Within MACE-MPA-0 (machine-learned potential), ZrMoCoSi2 [I-4m2] (+0.5% biaxial strain in the (001) plane) is found to have a volume of 15 Å³ per atom.
Tl2SeBr6 [Fm-3m] was studied in GGA-PBEsol, where its volume equals 30 Å³ per atom.
Within GGA-PBEsol, TiRu2Ir [P4/mmm] is found to have a density of 13.03 g/cm³, a mean distance to the nearest neighbour of 2.685 Å, a lattice constant a of 2.721 Å, a lattice constant c of 7.617 Å and a mean distance from the Ir site to its 8 nearest neighbours of 2.673 Å.
Within DFT-LDA, Rb2MnF6 [Fm-3m] is found to have a largest spin moment on one atom of 2.495 μB.